Computed values

Formula, Symmetry, System, Functional, Remark, Result
monoclinic SrBaGeSe4, Pm, -, PET-OMAD-S (machine-learned potential), -, atomic volume 29 A^3/atom
monoclinic AgLiBa2P2, C2/m, -, AM05, doubtful, effective mass of electrons 0.38 m₀
rhombohedral Mo3N2, R-3c, -, PBEsol, -, stiffness matrix element C33 532.3 GPa; stiffness matrix element C44 151.0 GPa; Poisson's ratio (Voigt–Reuss–Hill average) 0.298; longitudinal wave speed cL in a polycrystal 7.650 km s⁻¹; aggregate shear-wave velocity VS 4.105 km s⁻¹; elastic Debye temperature θD 611.3 K
MgAgCl3, P-31m, +1.2% biaxial strain in the (11-20) plane, HSE06, -, calculated band gap 4.6 eV
trigonal Sn3Sb2Se6, P-31m, -, PET-OMAD-S (machine-learned potential), -, atomic volume 28 A^3/atom
BaAg2Te2, I4/mmm, -, PBEsol, -, bulk modulus B0 47 GPa
tetragonal NiMn2Co, P4/mmm, in the CoPt2Ni lattice, r2SCAN, -, net magnetic moment μ 2.6 Bohr magnetons per atom
tetragonal ordered Ge0.375Si0.625, I-42m, -, HSE06, -, formation enthalpy 0.0 eV atom⁻¹